According to HSE (25% exact exchange in Si, 33% in Ge) defect energies with mass action, germanium containing 10^20.18 gallium atoms per cm³ and grown at 600 °C (remark: in holes, at the solubility limit) has a log10 of the maximum achievable doping in cm⁻³ of 20.46.